Simulation summary

Sn₃CuAu in P-1 by DFT (r2SCAN) => D(E) averaged from about 0.4 eV below to about 0.4 eV above EF 0.408 states/eV per atom
Ti3Ta3C4Si2 in P-3m1, neutral N interstitial, 48-atom cell by hybrid DFT (HSE06) => D(E) averaged from about 0.4 eV below to about 0.4 eV above EF 0.263 states/eV per atom
PdLiH in P4/mmm, neutral Li vacancy (V_Li), 48-atom host supercell by HISS => D(E) averaged from about 0.4 eV below to about 0.4 eV above EF 0.102 states/eV per atom
GaCuPdY₃Mg₃ in P-6, Cd-for-Cu substitution (Cd_Cu), 25% Cd doping by hybrid DFT (HSE06) => D(E) averaged from about 0.4 eV below to about 0.4 eV above EF 0.566 states/eV per atom